Calculated properties

SnTe5(100) surface (P2/m) (11.0 Å thick layer) was studied in optPBE-vdW (remark: doubtful: it includes the strain energy of another functional's geometry), where its surface energy γ equals 0.4 J/m2. Within TM, a neutral H interstitial in YSc2PtGa3Ge2 (Amm2) (36-atom cell, from the pure elements) (remark: doubtful: it includes the strain energy of another functional's geometry) is found to have a formation enthalpy of 0.3 eV. The Va(Pt) (q = 0) defect in Nb6VPt (I4/mmm) (32-atom cell, chemical potentials of the pure elements) was studied in MACE-MPA-0 (machine-learned potential), where its formation enthalpy equals 3.9 eV. Within GGA-PBEsol, Cd4ZnSeTe4 (R3m) (remark: without LO-TO splitting) is found to have a highest optical phonon frequency at Γ of 191 cm^-1. Within rev-vdW-DF2, Sc2HfIn3(101) surface (P4/mmm) (9.2 Å thick layer) is found to have a density of states within about 0.2 eV of the Fermi energy of 1.045 states/eV per atom. The (010) surface of Ga4Se3Te3 (Cm) (4.0 Å film) was studied in GGA-PBEsol, where its ionisation energy equals 5.4 eV. Within HSE, Mg3La3Ir2Au(10-10) surface (P-62m) (13.1 Å thick layer) (remark: doubtful: it includes the strain energy of another functional's geometry) is found to have a surface energy γ of 0.9 J/m2. HfTi5N5 (P-1) was studied in GAM, where its density of states within about 0.4 eV of the Fermi energy equals 0.493 states/eV per atom. Sc4Ni4Ga3Si (P2/m) was studied in HSE, where its calculated band gap equals 0.0 eV. Within GGA-PBEsol, the Mo(W) defect in WZn6 (Fm-3m) (1 of 4 replaced) is found to have an energy of substitution of -0.5 eV. Within AM05, Ti10CuSb5 (C2) is found to have a density of states within about 0.4 eV of the Fermi energy of 0.984 states/eV per atom. GaAlAsSb(010) surface (Pmm2) (6.3 Å thick layer) was studied in r²SCAN, where its ionisation energy equals 5.0 eV. MgY3Ir2RhZn2(010) surface (Amm2) (6.2 Å thick layer) was studied in HSE, where its density of states within about 0.2 eV of the Fermi energy equals 0.469 states/eV per atom. The Rh(Zr) (q = 0) defect in ZrIrRhIn (I-4m2) (32 atoms per supercell) was studied in BEEF-vdW, where its density of states within about 0.4 eV of the Fermi energy equals 0.384 states/eV per atom. Within r²SCAN, YbB6(110) surface (Pm-3m) (14.5 Å thick layer) (remark: 4f levels left out) is found to have a calculated band gap of 0.0 eV. Experiment gives bulk YbB6 (Pm-3m) a band gap of 0.3 eV (approximate, B 2p to Yb 5d). The Se(i) (q = 0) defect in Ag2SnSe3 (Cm) (36-atom cell, chemical potentials of the pure elements) was studied in LDA (remark: doubtful: it includes the strain energy of another functional's geometry), where its formation enthalpy equals 0.7 eV.